Calculations on monoclinic ordered Hf0.5Zr0.5Se2 [C2/m] with r2SCAN+rVV10 (remark: doubtful: it includes the strain energy of another functional's geometry) yield a ΔH_f of -1.56 eV per atom.

Calculations on monoclinic ordered TiGe0.5Si1.5 [P2/c] with rev-vdW-DF2 (remark: doubtful: it includes the strain energy of another functional's geometry) yield a ΔH_f of -0.47 eV per atom.

Calculations on trigonal Mo2O9W [P-3m1] with DFT-PBEsol yield a ΔH_f of -1.99 eV per atom.

With PBE+D3, we obtain for Al3P2As [Imm2] (remark: doubtful: it includes the strain energy of another functional's geometry) a ΔH_f of -0.58 eV per atom.

Calculations on tetragonal Al4CuIr [I422] with DFT-PBE yield a ΔH_f of -0.41 eV per atom.

With PET-OMAD-S+D3(BJ) (machine-learned potential), we obtain for monoclinic ordered Mg0.5Cd0.5ClBr [Cm] a ΔH_f of -1.50 eV per atom.

With RPBE, we obtain for rutile TiO2 [P42/mnm] (remark: doubtful: it includes the strain energy of another functional's geometry) a ΔH_f of -2.85 eV per atom. When it is measured, the formation enthalpy is -945 kJ/mol, or -3.26 eV/atom (rutile, 298 K).

Calculations on rhombohedral CuNiRu2 [R-3m] with PET-OMat-S (machine-learned potential) yield a ΔH_f of 0.23 eV per atom.

Calculations on hexagonal Co5Y [P6/mmm] with DFT-r2SCAN (remark: doubtful: it includes the strain energy of another functional's geometry) yield a ΔH_f of -0.09 eV per atom.

With PET-OMat-S (machine-learned potential), we obtain for an atomically thin sheet of Pt3S2Se6Sn a ΔH_f of -0.38 eV per atom.

Calculations on rhombohedral GaO3Sc [R-3] with DFT-PBEsol (remark: doubtful: it includes the strain energy of another functional's geometry) yield a ΔH_f of -2.74 eV per atom.

Calculations on monoclinic ordered Ta1.5Nb0.5O5 [Pm] with DFT (LDA) (remark: doubtful: it includes the strain energy of another functional's geometry) yield a ΔH_f of -3.02 eV per atom.